An O atom (neighbours Ga at 1.82 Å (which has 4 O), Ga at 1.84 Å (4 O), Zn at 1.97 Å (3 O); 2.66 Å from the defect) at an O vacancy (charge 0; the missing O was bonded to 2 Ga and 2 Zn; nearest metals Ga at 1.2 Å, Zn at 1.8 Å, Zn at 1.9 Å, Ga at 2.6 Å and Ga at 2.9 Å) in a-InGaZnO4 (low density, 5.53 g/cc) was studied in r2SCAN (remark: such values missed their lab check; a learned potential made the glass), where its C_Q(¹⁷O) equals 4.60 MHz and its asymmetry parameter η of the electric field gradient tensor equals 0.55.
An O atom (bonded to 1 In and 2 Ga at 1.87 to 2.09 Å) in amorphous indium gallium zinc oxide with an atomic ratio of In:Ga:Zn = 1:1:2 (defect-free, quenched sample 3) was studied in r2SCAN (remark: such values missed their lab check; a learned potential made the glass), where its C_Q(¹⁷O) equals 3.75 MHz and its asymmetry parameter η of the electric field gradient tensor equals 0.20.
Within HSE06 on r²SCAN geometries, an O atom (bonded to 1 In and 2 Ga at 1.87 to 2.29 Å) in In-Ga-O in the amorphous phase (In:Ga at. ratio 1:1) (defect-free, quenched sample 3) (remark: such values missed their lab check; a learned potential made the glass) is found to have a C_Q(¹⁷O) of 5.67 MHz.
Within r2SCAN, an O atom (bonded to 3 Ga; 3.36 Å from the defect) at interstitial H (charge +1; as a hydroxyl; nearest metals Ga at 2.3 Å, Ga at 2.4 Å, Ga at 2.5 Å, Ga at 2.7 Å and Ga at 3.1 Å) in amorphous-phase Ga2O3 (remark: such values missed their lab check; a learned potential made the glass) is found to have a C_Q(¹⁷O) of 6.19 MHz and an asymmetry parameter η of the electric field gradient tensor of 0.45.
An O atom (bonded to 2 In and 1 Zn at 1.96 to 2.12 Å) in amorphous indium gallium zinc oxide with an atomic ratio of In:Ga:Zn = 4:1:1 (defect-free, quenched sample 2) was studied in r2SCAN (remark: such values missed their lab check; a learned potential made the glass), where its C_Q(¹⁷O) equals 5.90 MHz and its asymmetry parameter η of the electric field gradient tensor equals 0.46.
Within r2SCAN, an O atom (bonded to 3 Ga; 3.20 Å from the defect) at interstitial H (charge -1; as a hydroxyl; nearest metals Ga at 2.3 Å, Zn at 2.8 Å, Ga at 3.0 Å, Ga at 3.1 Å and Ga at 3.1 Å) in Ga-Zn-O in the amorphous phase (Ga:Zn at. ratio 5:1) (remark: such values missed their lab check; a learned potential made the glass; metals trap two of the electrons, and in HSE06 such forms are almost never as stable as charge +1) is found to have a C_Q(¹⁷O) of 5.09 MHz and an asymmetry parameter η of the electric field gradient tensor of 0.43.
Within r2SCAN, an O atom (bonded to 3 In and 1 Zn at 1.98 to 2.27 Å) in amorphous indium gallium zinc oxide with an atomic ratio of In:Ga:Zn = 2:2:1 (defect-free, quenched sample 5) (remark: such values missed their lab check; a learned potential made the glass) is found to have a C_Q(¹⁷O) of 1.18 MHz and an asymmetry parameter η of the electric field gradient tensor of 0.31.
Within HSE06 on r²SCAN geometries, an O atom (bonded to 1 In and 2 Ga at 1.86 to 2.19 Å) (the lower in coupling of 2 such) in amorphous indium gallium zinc oxide with an atomic ratio of In:Ga:Zn = 2:1:1 (defect-free, quenched sample 6) (remark: such values missed their lab check; a learned potential made the glass) is found to have a C_Q(¹⁷O) of 4.14 MHz.
Within r2SCAN, an O atom (bonded to 2 In and 1 Zn; 3.55 Å from the defect) at an O vacancy holding one H (charge -1; as H on metal; the missing O was bonded to 2 In and 2 Zn; nearest metals Zn at 1.8 Å, In at 2.0 Å, In at 2.3 Å, Zn at 2.4 Å and Zn at 3.3 Å) in amorphous In-Zn oxide (In:Zn = 1:3) (remark: such values missed their lab check; a learned potential made the glass; it may ionize in a larger cell; metals trap two of the electrons, and in HSE06 such forms are almost never as stable as charge +1) is found to have a C_Q(¹⁷O) of 4.77 MHz and an asymmetry parameter η of the electric field gradient tensor of 0.70.
An O atom (bonded to 2 In and 1 Ga at 1.92 to 2.13 Å) in amorphous indium gallium zinc oxide with an atomic ratio of In:Ga:Zn = 10:1:1 (defect-free, quenched sample 2) was studied in LAK on r²SCAN geometries (remark: such values missed their lab check; a learned potential made the glass), where its C_Q(¹⁷O) equals 4.54 MHz.
Within HSE06 on r²SCAN geometries, an O atom (bonded to 1 In and 2 Ga; 3.85 Å from the defect) at interstitial H (charge +1; as a hydroxyl; nearest metals Ga at 2.3 Å, Zn at 2.4 Å, Ga at 2.5 Å, Zn at 2.7 Å and Ga at 2.9 Å) in amorphous indium gallium zinc oxide with an atomic ratio of In:Ga:Zn = 1:2:1 (remark: such values missed their lab check; a learned potential made the glass) is found to have a C_Q(¹⁷O) of 5.09 MHz.
Within r²SCAN with semicore states, an O atom (bonded to 1 In and 2 Ga at 1.81 to 2.18 Å) in amorphous indium gallium zinc oxide with an atomic ratio of In:Ga:Zn = 1:3:2 (defect-free, quenched sample 4) (remark: such values missed their lab check; a learned potential made the glass) is found to have a C_Q(¹⁷O) of 5.39 MHz.
Within r2SCAN, an O atom (bonded to 1 In, 1 Ga and 2 Zn; to 2 In, 1 Ga and 1 Zn without the defect; 2.17 Å from the defect) at an O vacancy holding one H (charge +1; as H on metal; the missing O was bonded to 2 In and 1 Zn; nearest metals In at 1.8 Å, Zn at 1.9 Å, In at 2.1 Å, In at 3.3 Å and Zn at 3.4 Å) in amorphous In-Ga-Zn oxide (In:Ga:Zn = 3:1:1) (remark: such values missed their lab check; a learned potential made the glass; includes a lasting rearrangement of the glass) is found to have a C_Q(¹⁷O) of -2.03 MHz and an asymmetry parameter η of the electric field gradient tensor of 0.77.
Within HSE06 on r²SCAN geometries, an O atom (bonded to 1 In and 2 Zn at 1.93 to 2.05 Å) in amorphous indium gallium zinc oxide with an atomic ratio of In:Ga:Zn = 3:1:2 (defect-free, quenched sample 6) (remark: such values missed their lab check; a learned potential made the glass) is found to have a C_Q(¹⁷O) of 3.12 MHz.
An O atom (bonded to 1 In, 1 Ga and 1 Zn; 3.45 Å from the defect) at an O vacancy (charge +2; the missing O was bonded to 1 In and 3 Zn; nearest metals Zn at 2.0 Å, Zn at 2.3 Å, In at 2.4 Å, Zn at 2.6 Å and Zn at 3.3 Å) in amorphous indium gallium zinc oxide with an atomic ratio of In:Ga:Zn = 1:1:4 was studied in r2SCAN (remark: such values missed their lab check; a learned potential made the glass), where its C_Q(¹⁷O) equals 4.81 MHz and its asymmetry parameter η of the electric field gradient tensor equals 0.31.